With r²SCAN, we obtain for NiPd2Sn6 (P21/c) a Drude plasma frequency of 4.13 eV, an rms Fermi velocity ⟨v_F²⟩^(1/2) of 6.08 ×10⁵ m/s, a product of resistivity and mean free path of 18.8 ×10⁻¹⁶ Ω m², a lowest free-carrier plasma energy of 3.73 eV, an ωp,max of 4.68 eV and a ρλ along the most favorable axis of 15.4 ×10⁻¹⁶ Ω m².
Calculations on tetragonal BiSc2O2 (I4/mmm, tetragonal) with r²SCAN yield a Drude plasma frequency of 5.13 eV, an rms Fermi velocity ⟨v_F²⟩^(1/2) of 12.6 ×10⁵ m/s, a product of resistivity and mean free path of 23.5 ×10⁻¹⁶ Ω m², a lowest free-carrier plasma energy of 0.41 eV, an ωp,max of 6.28 eV and a ρλ along the most favorable axis of 15.7 ×10⁻¹⁶ Ω m².
Calculations on orthorhombic Mg5Rh2Pd (Pbam, orthorhombic) with r²SCAN yield a Drude plasma frequency of 4.02 eV, an rms Fermi velocity ⟨v_F²⟩^(1/2) of 4.79 ×10⁵ m/s, a product of resistivity and mean free path of 15.9 ×10⁻¹⁶ Ω m², a lowest free-carrier plasma energy of 3.53 eV, an ωp,max of 4.51 eV and a ρλ along the most favorable axis of 13.8 ×10⁻¹⁶ Ω m².
Calculations on monoclinic YNiZn3 (P2_1/m, monoclinic) with r²SCAN yield a Drude plasma frequency of 4.37 eV, an rms Fermi velocity ⟨v_F²⟩^(1/2) of 4.44 ×10⁵ m/s, a product of resistivity and mean free path of 12.1 ×10⁻¹⁶ Ω m², a lowest free-carrier plasma energy of 3.64 eV, an ωp,max of 5.01 eV and a ρλ along the most favorable axis of 9.30 ×10⁻¹⁶ Ω m².
With r²SCAN, we obtain for tetragonal Zr2TiInO (P4/mmm, tetragonal) a Drude plasma frequency of 2.69 eV, an rms Fermi velocity ⟨v_F²⟩^(1/2) of 3.00 ×10⁵ m/s, a product of resistivity and mean free path of 21.8 ×10⁻¹⁶ Ω m², a lowest free-carrier plasma energy of 2.06 eV, an ωp,max of 2.96 eV and a ρλ along the most favorable axis of 18.8 ×10⁻¹⁶ Ω m².
With r²SCAN+rVV10, we obtain for Tl2GeAs2Te6 (P-3) a Drude plasma frequency of 0.41 eV, an rms Fermi velocity ⟨v_F²⟩^(1/2) of 1.86 ×10⁵ m/s, a product of resistivity and mean free path of 621 ×10⁻¹⁶ Ω m², a lowest free-carrier plasma energy of 0.39 eV, an ωp,max of 0.42 eV and a ρλ along the most favorable axis of 581 ×10⁻¹⁶ Ω m².
With r²SCAN+rVV10, we obtain for monoclinic Ba2AsTe4 (P2_1/m, monoclinic) a Drude plasma frequency of 2.75 eV, an rms Fermi velocity ⟨v_F²⟩^(1/2) of 8.26 ×10⁵ m/s, a product of resistivity and mean free path of 53.8 ×10⁻¹⁶ Ω m², a lowest free-carrier plasma energy of 0.34 eV, an ωp,max of 4.72 eV and a ρλ along the most favorable axis of 18.2 ×10⁻¹⁶ Ω m².
Calculations on tetragonal ScTi2Ru3 (P4/mmm, tetragonal) with r²SCAN yield a Drude plasma frequency of 5.32 eV, an rms Fermi velocity ⟨v_F²⟩^(1/2) of 7.27 ×10⁵ m/s, a product of resistivity and mean free path of 13.3 ×10⁻¹⁶ Ω m², a lowest free-carrier plasma energy of 5.07 eV, an ωp,max of 5.45 eV and a ρλ along the most favorable axis of 12.7 ×10⁻¹⁶ Ω m².
With r²SCAN, we obtain for tetragonal Ni2IrZnB (P4/mmm, tetragonal) a Drude plasma frequency of 1.58 eV, an rms Fermi velocity ⟨v_F²⟩^(1/2) of 3.04 ×10⁵ m/s, a product of resistivity and mean free path of 65.9 ×10⁻¹⁶ Ω m², a lowest free-carrier plasma energy of 1.49 eV, an ωp,max of 1.62 eV and a ρλ along the most favorable axis of 65.1 ×10⁻¹⁶ Ω m².
With r²SCAN, we obtain for rhombohedral BaSr2Pt9 (R-3m, rhombohedral) a Drude plasma frequency of 3.12 eV, an rms Fermi velocity ⟨v_F²⟩^(1/2) of 3.88 ×10⁵ m/s, a product of resistivity and mean free path of 21.5 ×10⁻¹⁶ Ω m², a lowest free-carrier plasma energy of 2.13 eV, an ωp,max of 3.51 eV and a ρλ along the most favorable axis of 17.5 ×10⁻¹⁶ Ω m².
With r²SCAN, we obtain for orthorhombic Mg6GaBi (Amm2, orthorhombic) a Drude plasma frequency of 5.65 eV, an rms Fermi velocity ⟨v_F²⟩^(1/2) of 9.37 ×10⁵ m/s, a product of resistivity and mean free path of 15.3 ×10⁻¹⁶ Ω m², a lowest free-carrier plasma energy of 5.17 eV, an ωp,max of 5.90 eV and a ρλ along the most favorable axis of 14.2 ×10⁻¹⁶ Ω m².
With r²SCAN, we obtain for SrCa3Ni (Pm-3m) a Drude plasma frequency of 3.19 eV, an rms Fermi velocity ⟨v_F²⟩^(1/2) of 5.40 ×10⁵ m/s, a product of resistivity and mean free path of 26.8 ×10⁻¹⁶ Ω m² and a current spin polarization of -39 %.
With r²SCAN, we obtain for hexagonal Y3Rh9Si2Bi3 (P-62m, hexagonal) a Drude plasma frequency of 3.40 eV, an rms Fermi velocity ⟨v_F²⟩^(1/2) of 4.35 ×10⁵ m/s, a product of resistivity and mean free path of 23.1 ×10⁻¹⁶ Ω m², a lowest free-carrier plasma energy of 1.38 eV, an ωp,max of 5.56 eV and a ρλ along the most favorable axis of 9.34 ×10⁻¹⁶ Ω m².
Calculations on monoclinic Sc6SnSe5 (C2/m, monoclinic) with r²SCAN yield a Drude plasma frequency of 3.98 eV, an rms Fermi velocity ⟨v_F²⟩^(1/2) of 5.01 ×10⁵ m/s, a product of resistivity and mean free path of 16.5 ×10⁻¹⁶ Ω m², a lowest free-carrier plasma energy of 3.80 eV, an ωp,max of 4.23 eV and a ρλ along the most favorable axis of 14.9 ×10⁻¹⁶ Ω m².
Calculations on tetragonal NbCoAl5 (P4/mmm, tetragonal) with r²SCAN yield a Drude plasma frequency of 4.90 eV, an rms Fermi velocity ⟨v_F²⟩^(1/2) of 5.78 ×10⁵ m/s, a product of resistivity and mean free path of 12.7 ×10⁻¹⁶ Ω m², a lowest free-carrier plasma energy of 3.81 eV, an ωp,max of 5.36 eV and a ρλ along the most favorable axis of 10.5 ×10⁻¹⁶ Ω m².
Calculations on hexagonal Gd3Pt2In3 (P-62m, hexagonal) with r²SCAN yield a Drude plasma frequency of 2.78 eV, an rms Fermi velocity ⟨v_F²⟩^(1/2) of 3.44 ×10⁵ m/s, a product of resistivity and mean free path of 25.2 ×10⁻¹⁶ Ω m², a lowest free-carrier plasma energy of 2.11 eV, an ωp,max of 3.78 eV and a ρλ along the most favorable axis of 15.1 ×10⁻¹⁶ Ω m².
With r²SCAN, we obtain for monoclinic VPd2Cu2 (C2/m, monoclinic) a Drude plasma frequency of 1.75 eV, an rms Fermi velocity ⟨v_F²⟩^(1/2) of 2.20 ×10⁵ m/s, a product of resistivity and mean free path of 39.8 ×10⁻¹⁶ Ω m², a lowest free-carrier plasma energy of 1.55 eV, an ωp,max of 2.02 eV and a ρλ along the most favorable axis of 32.3 ×10⁻¹⁶ Ω m².
With r²SCAN+rVV10, we obtain for tetragonal BaAuTe2 (I-42d, tetragonal) a Drude plasma frequency of 1.21 eV, an rms Fermi velocity ⟨v_F²⟩^(1/2) of 3.09 ×10⁵ m/s, a product of resistivity and mean free path of 121 ×10⁻¹⁶ Ω m², a lowest free-carrier plasma energy of 0.51 eV, an ωp,max of 1.44 eV and a ρλ along the most favorable axis of 89.3 ×10⁻¹⁶ Ω m².
With r²SCAN, we obtain for V3Mn (R-3m) a Drude plasma frequency of 3.71 eV, an rms Fermi velocity ⟨v_F²⟩^(1/2) of 2.88 ×10⁵ m/s, a product of resistivity and mean free path of 12.1 ×10⁻¹⁶ Ω m², a lowest free-carrier plasma energy of 3.71 eV, an ωp,max of 3.72 eV and a ρλ along the most favorable axis of 11.5 ×10⁻¹⁶ Ω m².
With r²SCAN, we obtain for Ir2ZnIn (P4/mmm) a Drude plasma frequency of 6.12 eV, an rms Fermi velocity ⟨v_F²⟩^(1/2) of 9.30 ×10⁵ m/s, a product of resistivity and mean free path of 12.5 ×10⁻¹⁶ Ω m², a lowest free-carrier plasma energy of 5.53 eV, an ωp,max of 6.40 eV and a ρλ along the most favorable axis of 11.4 ×10⁻¹⁶ Ω m².
Calculations on tetragonal LaNiPdP2 (P4/nmm, tetragonal) with r²SCAN yield a Drude plasma frequency of 3.53 eV, an rms Fermi velocity ⟨v_F²⟩^(1/2) of 4.74 ×10⁵ m/s, a product of resistivity and mean free path of 19.9 ×10⁻¹⁶ Ω m², a lowest free-carrier plasma energy of 2.64 eV, an ωp,max of 3.90 eV and a ρλ along the most favorable axis of 15.7 ×10⁻¹⁶ Ω m².
With r²SCAN, we obtain for orthorhombic TaNi2Cu (Pmmn, orthorhombic) a Drude plasma frequency of 3.89 eV, an rms Fermi velocity ⟨v_F²⟩^(1/2) of 3.66 ×10⁵ m/s, a product of resistivity and mean free path of 13.0 ×10⁻¹⁶ Ω m², a lowest free-carrier plasma energy of 3.41 eV, an ωp,max of 4.41 eV and a ρλ along the most favorable axis of 10.3 ×10⁻¹⁶ Ω m².
Calculations on orthorhombic RhPdSn2 (Pmc2_1, orthorhombic) with r²SCAN yield a Drude plasma frequency of 3.97 eV, an rms Fermi velocity ⟨v_F²⟩^(1/2) of 6.09 ×10⁵ m/s, a product of resistivity and mean free path of 21.5 ×10⁻¹⁶ Ω m², a lowest free-carrier plasma energy of 3.07 eV, an ωp,max of 5.24 eV and a ρλ along the most favorable axis of 13.4 ×10⁻¹⁶ Ω m².
With r²SCAN, we obtain for tetragonal Ta6MoOs (I4/mmm, tetragonal) a Drude plasma frequency of 6.17 eV, an rms Fermi velocity ⟨v_F²⟩^(1/2) of 6.66 ×10⁵ m/s, a product of resistivity and mean free path of 9.14 ×10⁻¹⁶ Ω m², a lowest free-carrier plasma energy of 4.90 eV, an ωp,max of 6.72 eV and a ρλ along the most favorable axis of 7.78 ×10⁻¹⁶ Ω m².